Calculated properties

amorphous indium zinc oxide with an atomic In:Zn ratio of 1:1, In atom (bonded to 5 O; 3.51 Å from the defect) at an O vacancy holding one H (charge +1; as H on metal; the missing O was bonded to 1 In and 3 Zn; nearest metals Zn at 1.7 Å, In at 2.2 Å, Zn at 2.4 Å, Zn at 2.5 Å and In at 3.3 Å); DFT-r2SCAN (remark: such values missed their lab check, which had only other elements; a learned potential made the glass); C_Q(¹¹⁵In): 164 MHz; asymmetry η_Q of the quadrupole coupling tensor: 0.53
r-TiO2 (rutile phase), (110) film at -0.5% biaxial strain, space group Imma, the ideal rutile cell's axes a ≤ b; r2SCAN+rVV10 (remark: not checked against measurements; its symmetry isn't settled); lattice parameter a: 4.577 angstrom; cell parameter along the b axis: 4.577 angstrom; unit-cell dimension c: 2.936 angstrom; unit-cell volume per formula unit (V/Z): 30.75 Å^3; greatest deviation of any interaxial angle from 90°: 0.4 deg